1. monoclinic La2Ru2Si2C [C2/m]: r2SCAN total magnetic moment per atom 0.0 μB/atom
2. tetragonal AcIn5 [P4/mmm]: r2SCAN total magnetic moment per atom 0.0 μB/atom
3. rhombohedral ordered CdTe0.25S0.75 [R3m]: HSE06 total magnetic moment per atom 0.0 μB/atom
4. orthorhombic Na2Zn2Si2O7 [Ama2]: r2SCAN total magnetic moment per atom 0.0 μB/atom
5. LaPdBi [F-43m]: r2SCAN total magnetic moment per atom 0.0 μB/atom
6. pseudowollastonite-type barium germanate: HSE06 total magnetic moment per atom 0.0 μB/atom
7. monoclinic RhPd3Sb8 [P2/m]: r2SCAN+rVV10 total magnetic moment per atom 0.0 μB/atom
8. antifluorite potassium monoxide: r2SCAN+rVV10 total magnetic moment per atom 0.0 μB/atom
9. rhombohedral BaHgO2 [R-3m]: HSE06 total magnetic moment per atom 0.0 μB/atom
10. tetragonal Nb2Ge [I4/mcm]: r2SCAN total magnetic moment per atom 0.0 μB/atom
11. Hg4BeS5 [I-4]: r2SCAN total magnetic moment per atom 0.0 μB/atom
12. orthorhombic V3TcB4 [Pmm2]: r2SCAN total magnetic moment per atom 0.0 μB/atom
13. orthorhombic ScTi4N5 [Immm]: r2SCAN total magnetic moment per atom 0.0 μB/atom
14. La5B2O2N4 [C2/m]: r2SCAN total magnetic moment per atom 0.0 μB/atom
15. tetragonal KAl2Ge2 [I4/mmm]: r2SCAN total magnetic moment per atom 0.0 μB/atom
16. tetragonal Ag2HgSiSe4 [I-42m]: r2SCAN total magnetic moment per atom 0.0 μB/atom
17. trigonal MgAl2Si2 [P-3m1]: r2SCAN total magnetic moment per atom 0.0 μB/atom
18. tetragonal SrZnPF [P4/nmm]: HSE06 total magnetic moment per atom 0.0 μB/atom
19. cubic Ca2Ta2O7 (calcium pyrotantalate) [Fd-3m]: HSE06 total magnetic moment per atom 0.0 μB/atom
20. tetragonal Ra2CuScO4 [P4/mmm]: r2SCAN total magnetic moment per atom 0.0 μB/atom
21. orthorhombic BaPd2Al [Pmmn]: r2SCAN total magnetic moment per atom 0.0 μB/atom
22. tetragonal In8Se [I4/mmm]: HSE06+D3 total magnetic moment per atom 0.0 μB/atom
23. tetragonal Pd4Si [I4/m]: r2SCAN total magnetic moment per atom 0.0 μB/atom
24. orthorhombic Hf3Ni2Si3 [Cmcm]: r2SCAN total magnetic moment per atom 0.0 μB/atom
25. monoclinic CsK(ClO4)2 [P2_1/m]: r2SCAN total magnetic moment per atom 0.0 μB/atom
26. rhombohedral MgTiF6 (magnesium hexafluorotitanate) [R-3]: r2SCAN+rVV10 total magnetic moment per atom 0.0 μB/atom
27. monoclinic La8Nb7VO32 [P2]: r2SCAN+rVV10 total magnetic moment per atom 0.0 μB/atom
28. rhombohedral Lu5Co2B6 [R-3m]: r2SCAN total magnetic moment per atom 0.0 μB/atom
29. CdTe (cadmium telluride): HSE06+D3 total magnetic moment per atom 0.0 μB/atom
30. CuSbP2Se6 [R-3]: r2SCAN+rVV10 total magnetic moment per atom 0.0 μB/atom
31. monoclinic Sc5SeS5 [C2/m]: r2SCAN total magnetic moment per atom 0.0 μB/atom
32. orthorhombic AgHgSBr [Pmma]: r2SCAN+rVV10 total magnetic moment per atom 0.0 μB/atom